Calculated properties

The point defect Sc_Hf in monoclinic HfO2 (P2_1/c, monoclinic) (charge +1, spin 1, about C1 symmetry, nucleus: O with 3 Hf at 2.05 to 2.20 Å, 4.03 Å from the atom with the most spin) was studied in r²SCAN on HSE06 geometries (remark: a lower, rearranged state exists; in a test radical the isotropic part was over 25% off the all-electron value), where its ¹⁷O isotropic hyperfine coupling constant equals -11.6 MHz and its electron–nuclear dipolar coupling constant T for ¹⁷O (A∥ = A_iso + 2T) equals -9.88 MHz.